Computed values

r2SCAN meta-GGA predicts that an aluminum–aluminum defect pair (Al_{Hf}–Al_{Hf}) in monoclinic HfO₂ in P2₁/c, #14 (net spin moment: 1 μB for charge +1, 0 μB for charge 0) (remark: the same atoms are lower as another defect; such barriers missed their lab check, and real ones can be far lower) has an electron capture barrier Eb (classical, CCD, initial charge state q = +1) of 1.95 eV.
HISS predicts that Hg on Al's site in α-Al2O3 in R-3c (net spin 1 μB at charge +2 and 2 μB at charge +1) (remark: the carrier changes its orbital on the way; from an extrapolated curve; such barriers missed their lab check, and real ones can be far lower) has a ΔEb for hole capture, q = +1 (classical, from potential energy curves along the configuration coordinate) of 0.05 eV.
HSE06 hybrid DFT gives Mg on Ga's site next to a vacancy of Ga in wurtzite GaN in P63mc (net spin 2 μB at charge -2 and 1 μB at charge -3) (remark: the pair isn't bound at some charges; from an extrapolated curve; such barriers missed their lab check, and real ones can be far lower) an electron capture barrier Eb (classical, CCD, initial charge state q = -2) of 0.05 eV and a ΔEb for hole capture, q = -3 (classical, from potential energy curves along the configuration coordinate) of 1.65 eV.
HISS predicts that N on O's site in monoclinic ZrO2 in P21/c (on the O site with 3 Zr neighbours at a mean 2.09 Å, net spin 0 μB at charge +1 and 1 μB at charge 0) (remark: one charge is never the lowest (negative U); a lower electronic state was found; one vibration describes it poorly; the carrier changes its orbital on the way; from an extrapolated curve; such barriers missed their lab check, and real ones can be far lower) has an electron capture barrier Eb (classical, CCD, initial charge state q = +1) of 0.10 eV and a Marcus barrier height for electron trapping at the defect with charge +1 of 0.00 eV.
r2SCAN meta-GGA gives selenium on the oxygen site in beta-Ga₂O₃ (O site with 3 Ga ligands, mean bond length 1.91 Å, net spin moment 1 μB when the charge is +1 and 0 μB when it is 0) (remark: one charge is never the lowest (negative U); the host also self-traps holes; such barriers missed their lab check, and real ones can be far lower) a ΔEb for hole capture, q = 0 (classical, from potential energy curves along the configuration coordinate) of 0.00 eV and an activation barrier for capture of a hole at charge 0, Marcus model of 0.00 eV.
DD-r²SCAN predicts that a hydrogen–vacancy defect pair (Hᵢ–V_{Si}) in zinc-blende Si₀.₅Ge₀.₅ (atomically ordered alloy, net magnetization 1 μB/cell (q = 0), 2 μB/cell (q = -1)) (remark: the spin is unsure; from an extrapolated curve; such barriers missed their lab check, and real ones can be far lower) has an electron capture barrier Eb (classical, CCD, initial charge state q = 0) of 0.86 eV.
HSE06 hybrid DFT predicts that Ti on Si's site next to a vacancy of N in beta-Si3N4 in P63/m (on the N site with 3 Si neighbours at a mean 1.73 Å, net spin 1 μB at charge 0 and 0 μB at charge -1) (remark: such barriers missed their lab check, and real ones can be far lower) has an electron capture barrier Eb (classical, CCD, initial charge state q = 0) of 1.15 eV, a Marcus barrier height for electron trapping at the defect with charge 0 of 1.24 eV, a ΔEb for hole capture, q = -1 (classical, from potential energy curves along the configuration coordinate) of 1.49 eV and an activation barrier for capture of a hole at charge -1, Marcus model of 1.10 eV.
r2SCAN meta-GGA predicts that a vacancy–scandium defect pair (V_{Al}–Sc_{Al}) in AlN (aluminum nitride) (overall spin moment 2 μB when the defect charge is +1, 3 μB when it is 0, metastable arrangement when it is 0) (remark: the spin is unsure; may be a broken-symmetry spin state; the pair isn't bound at some charges; such barriers missed their lab check, and real ones can be far lower) has a ΔEb for hole capture, q = 0 (classical, from potential energy curves along the configuration coordinate) of 0.01 eV and an activation barrier for capture of a hole at charge 0, Marcus model of 0.01 eV.